Simulation summary

| crystal | space group | system | observed | functional | remark | result |
|---|---|---|---|---|---|---|
| MgZrTa2O8 | Cm | - | - | SevenNet-0+D3(BJ) (machine-learned potential) | - | ΔEf -2.92 eV atom⁻¹ |
| lithium thiophosphate | I-42m | at 5 GPa | - | PBEsol | - | electron effective mass 0.51 mₑ |
| PdCo2 | Immm | +3% biaxial strain in the (001) plane | - | PBEsol | - | magnetization M 1.28 μ_B/atom |
| ordered Si0.5Ge0.5 | Cm | +1.5% uniaxial strain along [100] | - | PET-OMat-S (machine-learned potential) | - | total energy per atom referenced to zero strain 1.977 meV atom⁻¹; σ (uniaxial, tension positive) 1.920 GPa |
| ordered Mg0.8Zn0.2S0.4Te0.6 | R3m | - | - | PBE | doubtful | electron effective mass 0.18 mₑ |
| A-type lutetium oxide | P-3m1 | - | Lu2O3 (Ia-3): electronic permittivity = 4 | PBE | - | frequency of the lowest Γ-point optical mode (negative values denote imaginary frequencies) 100.8 cm-1; average ε∞ 4.296 |
| Ti3WTe8 | Imm2 | - | - | rev-vdW-DF2 | - | mean atomic volume 26.7 Å^3/atom |
| Ta2S5 | C2/m | - | - | HSE06 | - | computed Eg 0.33 eV |
| Cs2AgScCl6 | Fm-3m | - | - | LAK | - | mean atomic volume 29.3 Å^3/atom |
| ordered Cd0.75Zn0.25Se0.5Te0.5 | P3m1 | -4.5% uniaxial strain along [0001] | - | r2SCAN | - | computed Eg 0.75 eV |
| Nb3Zr2C2N3 | R3m | at 12 GPa | - | r2SCAN | - | mean atomic volume 11.1 Å^3/atom |
| ZrHf4CN4 | R3m | +1% biaxial strain in the (0001) plane | - | PBE | - | density of electronic states g(E) within roughly 0.2 eV on either side of the Fermi level 0.312 states/eV per atom; total energy per atom referenced to zero strain 3.383 meV atom⁻¹; mean in-plane normal stress in the tension-positive convention 4.683 GPa |